4H-SiC, substitutional gold on the silicon site, 4H polytype, charge -2, spin 1/2, on the hexagonal site of Si, about Cs symmetry, nucleus: Si with 4 C at 1.80 to 1.91 Å, 3.07 Å from the atom with the most spin, mean of 2 alike
functional: DD-PBE0 on HSE06 geometries
remark: the isotropic part lacks core polarization
A_iso(²⁹Si): -13.0 MHz
²⁹Si anisotropic HFCC A_aniso (A∥ = A_iso + 2A_aniso): -0.61 MHz